Calculated properties

the product complex of the gas-phase abstraction Ni(tmeda)Cl2 + Cl → Ni(CH3N(CH2)CH2CH2N(CH3)CH3)Cl2 + HCl (doublet; tmeda: tetramethylethylenediamine) was studied in r2SCAN-D4//ωB97X-D3(BJ) (remark: not checked against measurements; spin-contaminated), where its enthalpy change from the free reactants at 298 K equals -159.6 kJ mol⁻¹.
Within PW6B95-D3(BJ)//ωB97X-D3(BJ), the reactant complex of the gas-phase protolysis MoHCp2F + HF → MoCp2F2 + H2 (singlet spin state) (remark: not checked against measurements) is found to have an enthalpy change from the free reactants at 298 K of -63.9 kJ mol⁻¹.
an intermediate of the gas-phase abstraction MoO2Br2 + GeH3 → MoO2Br + GeH3Br (doublet, with both the old and the new bonds, off the path) was studied in r2SCAN-D4//ωB97X-D3(BJ) (remark: not checked against measurements), where its enthalpy change from the free reactants at 298 K equals -31.4 kJ mol⁻¹.
the reactant complex of the gas-phase abstraction Pt(CH3)2(cod) + NH2 → Pt(cyclo[CH2CH2CHCHCH2CHCHCH])(CH3)2 + NH3 (doublet; cod: 1,5-cyclooctadiene) was studied in PBE0-D3(BJ)//ωB97X-D3(BJ) (remark: not checked against measurements), where its enthalpy change from the free reactants at 298 K equals -34.0 kJ mol⁻¹.
the reactant complex of the gas-phase reaction Hf(N(CH3)2)3Cp + Si(NH2)4 → Hf(N(CH3)2)2(NH2)Cp + Si(NH2)3(N(CH3)2) (singlet; second reactant: a molecular model of an amino group; surface modeled: silicon nitride) was studied in ωB97M-V//ωB97X-D3(BJ) (remark: not checked against measurements), where its enthalpy change from the free reactants at 298 K equals -29.4 kJ mol⁻¹.
the reactant complex of the gas-phase oxygen transfer Rh(MeCp) + N2O → RhO(MeCp) + N2 (spin triplet) was studied in PW6B95-D3(BJ)//ωB97X-D3(BJ) (remark: not checked against measurements), where its enthalpy change from the free reactants at 298 K equals -74.1 kJ mol⁻¹.
Within ωB97M-V//ωB97X-D3(BJ), the product complex of the gas-phase abstraction Pt(MeCp)(CH3)3 + F → Pt(MeCp)(CH2)(CH3)2 + HF (calculated as a doublet) (remark: not checked against measurements) is found to have an enthalpy change from the free reactants at 298 K of -177.5 kJ mol⁻¹.
the product complex of the gas-phase ligand exchange PtCl2(CO)2 + In(CH3)3 → Pt(CH3)Cl(CO)2 + In(CH3)2Cl (singlet) was studied in PBE0-D3(BJ)//ωB97X-D3(BJ) (remark: not checked against measurements), where its enthalpy change from the free reactants at 298 K equals -159.2 kJ mol⁻¹.
the reactant complex of the gas-phase ligand exchange WOF4 + Al(N(CH3)2)3 → WO(N(CH3)2)F3 + Al(N(CH3)2)2F (singlet spin state) was studied in r2SCAN-D4//ωB97X-D3(BJ) (remark: not checked against measurements), where its enthalpy change from the free reactants at 298 K equals -140.6 kJ mol⁻¹.
Within ωB97M-V//ωB97X-D3(BJ), the reactant complex of the gas-phase protolysis Zr(NH2)3Cl + NH3 → Zr(NH2)4 + HCl (singlet) (remark: not checked against measurements) is found to have an enthalpy change from the free reactants at 298 K of -62.7 kJ mol⁻¹.
Within ωB97M-V//ωB97X-D3(BJ), the reactant complex of the gas-phase ligand exchange Ru(CH3)Cp(CO)2 + Zn(C2H5)2 → Ru(C2H5)Cp(CO)2 + Zn(C2H5)(CH3) (singlet) (remark: not checked against measurements) is found to have an enthalpy change from the free reactants at 298 K of -21.2 kJ mol⁻¹.
the reactant complex of the gas-phase abstraction Ir(EtCp)(CO)2 + CH3 → Ir(cyclo[C(CHCH3)CHCHCHCH])(CO)2 + CH4 (calculated as a doublet) was studied in PW6B95-D3(BJ)//ωB97X-D3(BJ) (remark: not checked against measurements), where its enthalpy change from the free reactants at 298 K equals -5.2 kJ mol⁻¹.
the product complex of the gas-phase protolysis Ru(C2H5)Cp(CO)2 + PH3 → Ru(C2H5)(PH2)(CO)2 + CpH (singlet spin state) was studied in ωB97M-V//ωB97X-D3(BJ) (remark: not checked against measurements), where its enthalpy change from the free reactants at 298 K equals 83.6 kJ mol⁻¹.
Within ωB97M-V//ωB97X-D3(BJ), the reactant complex of the gas-phase oxidative addition Mo(C6H6)(CO)2 + SiH2Cl2 → Mo(SiH2Cl)(C6H6)Cl(CO)2 (singlet) (remark: not checked against measurements) is found to have an enthalpy change from the free reactants at 298 K of -169.6 kJ mol⁻¹.
Within ωB97M-V//ωB97X-D3(BJ), the reactant complex of the gas-phase reaction Hf(MeCp)2(CH3)2 + Si(OH)(CH3)(OSiH3)2 → Hf(OSi(CH3)(OSiH3)2)(MeCp)2(CH3) + CH4 (singlet; second reactant: a molecular model of a silanol beside a methyl; surface modeled: a low-k organosilicate) (remark: not checked against measurements) is found to have an enthalpy change from the free reactants at 298 K of -28.9 kJ mol⁻¹.
the reactant complex of the gas-phase abstraction Ti(CH3)Cl3 + SiCl3 → Ti(CH3)Cl2 + SiCl4 (doublet) was studied in ωB97M-V//ωB97X-D3(BJ) (remark: not checked against measurements), where its enthalpy change from the free reactants at 298 K equals -17.0 kJ mol⁻¹.
the reactant complex of the gas-phase oxygen transfer Ir(Me-amd)(CO) + N2O → IrO(Me-amd)(CO) + N2 (singlet; Me-amd: N,N'-dimethylacetamidinate) was studied in r2SCAN-D4//ωB97X-D3(BJ) (remark: not checked against measurements; strong spin-orbit coupling is left out), where its enthalpy change from the free reactants at 298 K equals -137.1 kJ mol⁻¹.
the GaF3···(CH3)2NNH2 reactant complex on the gas-phase protonolysis pathway to Ga(CH3N(CH3)NH)F2 + HF (singlet spin state) was studied in ωB97M-V//ωB97X-D3(BJ) (remark: not checked against measurements), where its enthalpy change from the free reactants at 298 K equals -178.8 kJ mol⁻¹.
the MoO2Cl2·CH3C(O)OH reactant complex preceding gas-phase protolysis to MoO2(CH3C(O)O)Cl + HCl (singlet spin state) was studied in PBE0-D3(BJ)//ωB97X-D3(BJ) (remark: not checked against measurements), where its enthalpy change from the free reactants at 298 K equals -40.2 kJ mol⁻¹.
the reactant complex of the gas-phase abstraction Nb(N(CH3)2)5 + H → Nb(CH3NCH2)(N(CH3)2)4 + H2 (doublet) was studied in r2SCAN-D4//ωB97X-D3(BJ) (remark: not checked against measurements), where its enthalpy change from the free reactants at 298 K equals -67.9 kJ mol⁻¹.
the reactant complex of the gas-phase protolysis RhCl(PF3)2 + (CH3)2NNH2 → Rh(CH3N(CH3)NH)(PF3)2 + HCl (singlet) was studied in ωB97M-V//ωB97X-D3(BJ) (remark: not checked against measurements), where its enthalpy change from the free reactants at 298 K equals -161.7 kJ mol⁻¹.
Within PW6B95-D3(BJ)//ωB97X-D3(BJ), a reaction intermediate along the gas-phase insertion pathway from Al(CH3)3 and SiHCl to Al(SiHClCH3)(CH3)2 (S = 0, old bonds retained and new bonds formed, not on the reaction path) (remark: not checked against measurements) is found to have an enthalpy change from the free reactants at 298 K of -115.8 kJ mol⁻¹.
the ReF6···HN(CH3)2 reactant complex on the gas-phase protonolysis pathway to Re(N(CH3)2)F5 + HF (calculated as a doublet) was studied in PBE0-D3(BJ)//ωB97X-D3(BJ) (remark: not checked against measurements; strong spin-orbit coupling is left out), where its enthalpy change from the free reactants at 298 K equals -76.9 kJ mol⁻¹.
the reactant complex (RC) of the protolysis Rh(CH3O)Cl2(g) + CH3OH(g) → Rh(CH3O)2Cl(g) + HCl(g) (singlet spin state) was studied in PW6B95-D3(BJ)//ωB97X-D3(BJ) (remark: not checked against measurements), where its enthalpy change from the free reactants at 298 K equals -78.8 kJ mol⁻¹.